ωB97M-V without VV10//ωB97X-D3(BJ) gives gaseous WO2I2 (name: diiododioxotungsten) a net dipole moment of 2.47 D.
HSE06 predicts that Y-doped wurtzite Ga<sub>0.75</sub>Sc<sub>0.25</sub>N with Y on 8.33% of cation sites (stress-free, one quasi-random Ga32Sc12Y4N48 cell) (remark: not checked against measurements) has a thickness-extensional coupling factor squared, k_t² of 11.4 %.